Computed values

RbLiWO4 (I-4) | MACE-MPA-0 (machine-learned potential) | cell volume per atom 20.0 Å^3/atom
ScIr2Co (C2/m) | DFT (r2SCAN) | polycrystalline P-wave velocity 4.673 km s⁻¹ | transverse acoustic velocity v_T in polycrystalline form 2.399 km s⁻¹ | θ_D from the mean sound velocity 327.2 K